First-principles data

r2SCAN+rVV10 run on InSe₃Y in Pnma (remark: no self-trapped carrier was found) finished: hole self-trapping energy = 0.00 eV